Calculated properties

When zirconium on the indium site (Zr_In) in AlInP₂ (space group P4̄m2, no. 115) (Δμ_i = 0 for all elements, relative to the elemental phases) is calculated with HSE06 (remark: a lower state may be missing; a hybrid suits this metal reservoir poorly; not checked against measurements), the formation energy with Fermi level in mid gap is -0.19 eV, the most stable charge with Fermi level in mid gap is 1 e, the formation energy with Fermi level at valence band top (charge +1) is -1.32 eV, the formation energy with Fermi level at valence band top (charge 0) is 0.15 eV and the formation energy with Fermi level at valence band top (charge -1) is 2.41 eV. When Nb on Al's site in InAl3P4 (space group P-43m) (an ordered alloy, with the pure elements as reservoirs) is calculated with r²SCAN with HSE06 band edges (remark: not checked against measurements), the formation energy with Fermi level in mid gap is 1.93 eV and the most stable charge with Fermi level in mid gap is 0.00 e. When cadmium on the hafnium site (Cd_Hf) in HZO (space group Cmmm, no. 65) (Δμ_i = 0 for all elements, relative to the elemental phases) is calculated with rev-vdW-DF2 with HSE06 band edges (remark: not checked against measurements), the formation energy with Fermi level in mid gap is 7.48 eV and the most stable charge with Fermi level in mid gap is -2 e. When In on Ti's site in rhombohedral BaTiO3 (space group R3m) (with the pure elements as reservoirs) is calculated with rev-vdW-DF2 with HSE06 band edges (remark: not checked against measurements), the formation energy with Fermi level in mid gap is 5.55 eV and the most stable charge with Fermi level in mid gap is -1 e. When nickel at an interstitial site (Niᵢ) in Zn₃MgSe₄ (space group P4̄3m, no. 215) (atomically ordered alloy, each species in equilibrium with its pure elemental phase) is calculated with r²SCAN with HSE06 band edges (remark: a lower state may be missing; not checked against measurements), the formation energy with Fermi level in mid gap is 1.72 eV and the most stable charge with Fermi level in mid gap is 1 e. We ran rev-vdW-DF2 with HSE06 band edges on interstitial Ni in rhombohedral LaAlO3 (space group R-3c) (with the pure elements as reservoirs) (remark: a lower state may be missing; not checked against measurements) and found that its formation energy with Fermi level in mid gap is 4.52 eV and its most stable charge with Fermi level in mid gap is 1 e. We ran rev-vdW-DF2 with HSE06 band edges on oxygen on the arsenic site (O_As) in luzonite AlGa₃As₄ (atomically ordered alloy, each species in equilibrium with its pure elemental phase) (remark: not checked against measurements) and found that its formation energy with Fermi level in mid gap is -1.20 eV and its most stable charge with Fermi level in mid gap is 1 e. When P on Mg's site in MgAl2O4 spinel (space group Fd-3m) (with the pure elements as reservoirs) is calculated with r²SCAN with HSE06 band edges (remark: an unsure finite-size correction; not checked against measurements), the formation energy with Fermi level in mid gap is 4.56 eV and the most stable charge with Fermi level in mid gap is 3 e. We ran r²SCAN with HSE06 band edges on lead on the lithium site (Pb_Li) in ferroelectric lithium niobate (Δμ_i = 0 for all elements, relative to the elemental phases) (remark: not checked against measurements) and found that its formation energy with Fermi level in mid gap is 2.91 eV and its most stable charge with Fermi level in mid gap is 3 e. When magnesium on the zinc site (Mg_Zn) in zinc-blende ZnS (Δμ_i = 0 for all elements, relative to the elemental phases) is calculated with HSE06 (remark: not checked against measurements), the formation energy with Fermi level in mid gap is -1.05 eV, the most stable charge with Fermi level in mid gap is 0.00 e and the formation energy with Fermi level at valence band top (charge 0) is -1.05 eV. We ran HSE06 on tantalum at an interstitial site (Taᵢ) in Zn₄SeS₃ (space group P4̄3m, no. 215) (atomically ordered alloy, each species in equilibrium with its pure elemental phase) (remark: a lower state may be missing; a hybrid suits this metal reservoir poorly; not checked against measurements) and found that its formation energy with Fermi level in mid gap is 3.73 eV, its most stable charge with Fermi level in mid gap is 2 e, its formation energy with Fermi level at valence band top (charge +3) is 0.05 eV, its formation energy with Fermi level at valence band top (charge +2) is 0.69 eV, its formation energy with Fermi level at valence band top (charge +1) is 2.89 eV and its formation energy with Fermi level at valence band top (charge -1) is 8.15 eV. When niobium on the bismuth site (Nb_Bi) in rhombohedral bismuth telluride (Δμ_i = 0 for all elements, relative to the elemental phases) is calculated with r²SCAN+rVV10 with HSE06 band edges (remark: not checked against measurements), the formation energy with Fermi level in mid gap is 0.26 eV and the most stable charge with Fermi level in mid gap is 1 e. When interstitial Ag in gamma-InSe (space group R3m) (with the pure elements as reservoirs) is calculated with HSE06 (remark: a lower state may be missing; not checked against measurements), the formation energy with Fermi level in mid gap is 0.73 eV, the most stable charge with Fermi level in mid gap is 1 e and the formation energy with Fermi level at valence band top (charge +1) is 0.16 eV. When tungsten on the zinc site (W_Zn) in Zn₇MgSe₈ (space group F4̄3m, no. 216) (ordered alloy, Wyckoff 4b, NN: 4 Se, d_avg = 2.47 Å, Δμ_i = 0 vs. pure elements) is calculated with HSE06 (remark: a hybrid suits this metal reservoir poorly; not checked against measurements), the formation energy with Fermi level in mid gap is 4.23 eV, the most stable charge with Fermi level in mid gap is 2 e, the formation energy with Fermi level at valence band top (charge +2) is 1.73 eV, the formation energy with Fermi level at valence band top (charge +1) is 3.00 eV and the formation energy with Fermi level at valence band top (charge 0) is 4.88 eV. We ran HSE06 on interstitial C in Ge4SeS3 (space group P-1) (an ordered alloy, with the pure elements as reservoirs) (remark: a lower state may be missing; not checked against measurements) and found that its formation energy with Fermi level in mid gap is 3.03 eV, its most stable charge with Fermi level in mid gap is -2 e, its formation energy with Fermi level at valence band top (charge +2) is 2.63 eV, its formation energy with Fermi level at valence band top (charge +1) is 3.01 eV, its formation energy with Fermi level at valence band top (charge 0) is 3.42 eV and its formation energy with Fermi level at valence band top (charge -2) is 4.67 eV. We ran rev-vdW-DF2 with HSE06 band edges on cobalt on the germanium site (Co_Ge) in α-quartz germanium dioxide (Δμ_i = 0 for all elements, relative to the elemental phases) (remark: not checked against measurements) and found that its formation energy with Fermi level in mid gap is 3.58 eV and its most stable charge with Fermi level in mid gap is 0.00 e.